DFT results

borophosphosilicate glass (BPSG) with 3 B and 2 P atoms per 14 Si atoms (Si28B6P4O75 cell), reaction B-O + H2 → B-H + H-O of one molecule with one B-O bond, encounter complex before reaction at one bond taken as typical, 1.35 Å long, attacked B 3-fold coordinated by O, leaving O attached to 1 B and 1 Si at 142° from the bond by r²SCAN+rVV10 (remark: the glass is a bond-switching model) => distance between the attacked B and the leaving O 1.35 Å, internuclear distance r between the target boron and the molecule's hydrogen atom that attacks it 4.20 Å, r(attacking H···transferred H) 0.75 Å, d(O_leaving–H_transferred) 3.55 Å
borosilicate glass with four B to 15 Si (modelled as Si30B8O72), reaction B-O + H2O → B-OH + H-O of one molecule with one B-O bond, at one 1.36 Å bond picked as typical, with the attacked B bonded to 3 O, and the leaving O to 1 B and 1 Si at an angle of 125° to the bond, with the molecule beside it, before it reacts by r²SCAN+rVV10 (remark: the glass is a bond-switching model) => distance between the attacked B and the leaving O 1.40 Å, distance between the attacked B and the O of the molecule 1.76 Å, O–H distance (O from the molecule, H the transferred atom) 0.98 Å, d(O_leaving–H_transferred) 2.52 Å